DFT-r2SCAN run on a-InGaZnO₄ (cooling rate 270 K/ps), O atom (bonded to 1 In, 1 Ga and 1 Zn; to 2 In, 1 Ga and 1 Zn without the defect; 3.21 Å from the defect) at interstitial H (charge +1; as a hydroxyl; nearest metals Zn at 2.6 Å, Zn at 2.6 Å, Zn at 2.7 Å, In at 2.9 Å and Ga at 3.1 Å) (remark: not checked against measurements; a learned potential made the glass; without the cell's charged background, about 0.2 eV higher per unit of positive charge; with the core hole its sign may differ) finished: initial-state O 1s core-level binding energy shift relative to the O average in the defect-free film = -0.01 eV, defect-induced initial-state shift in the O 1s binding energy of the same atom = -0.16 eV